## Nb2V3Mo2 (space group R-3m)
DFT (PBEsol) results
electronic DOS in a window of about ±0.2 eV centered on the Fermi energy: 1.166 states/eV per atom

## TiRh8(110) (space group I4/mmm, #139), 17.1 Å thick layer
N12 results
electronic DOS in a window of about ±0.2 eV centered on the Fermi energy: 1.415 states/eV per atom